We ran r2SCAN ΔSCF on r2SCAN+rVV10 geometries on a surface Mo atom (bonded to H and 10 Mo; level with the adsorbate-free surface's top heavy atom; one of 3 alike) beside adsorbed atomic H on adsorbate-free Mo(110) (θ = 0.89 nm⁻²) and found that its Mo 3d5/2 core-level binding energy relative to EF (calibrated against one experimental peak) is 227.75 eV, its Mo 3d5/2 CLS relative to the substrate component is -0.15 eV, its Mo 3d5/2 initial-state shift vs. the substrate line is -0.01 eV and its ΔBE_final(Mo 3d5/2) vs. substrate peak is -0.14 eV.